Task: estimate the r2SCAN, for the best-conducting or the mean polarisation result for tetragonal BaRhCd2F in I4/mmm, no. 139 (wavelength: 633, thickness: 10).
Answer: energy of the lowest plasmon for the best-conducting or the mean polarisation 5.73 eV

Task: estimate the r2SCAN+rVV10, for the best-conducting or the mean polarisation result for tetragonal TaNbS in P4/nmm, no. 129.
Answer: energy of the lowest plasmon for the best-conducting or the mean polarisation 22.35 eV

Task: estimate the r2SCAN, for the best-conducting or the mean polarisation result for monoclinic Ca3NiPd in C2/m, no. 12.
Answer: energy of the lowest plasmon for the best-conducting or the mean polarisation 7.15 eV

Q: What does r2SCAN, for the best-conducting or the mean polarisation give for Y2InAl3 in P63/mmc?
A: The energy of the lowest plasmon for the best-conducting or the mean polarisation is 13.87 eV.

Task: estimate the r2SCAN+rVV10, for the best-conducting or the mean polarisation result for SrAu2 in P6/mmm.
Answer: energy of the lowest plasmon for the best-conducting or the mean polarisation 2.87 eV